A C atom (bonded to 3 H and Al; one of 2 alike) of intact adsorbed AlMe2Cl on dried amorphous SiO2, with strained, exposed Si and 1.4 free OH per nm² (coverage 0.69 per nm²) was studied in HSE06 ΔSCF on r²SCAN+rVV10 geometries (remark: not checked against measurements; one small patch, and a learned potential made the glass; the surface is metastable, as it has a lower form; at best metastable, as a reacted form is lower), where its C 1s photoelectron binding-energy shift ΔE$_{b}$, taking C bonded to 3 H and Al in gaseous AlCl(CH3)2 as zero equals -0.49 eV.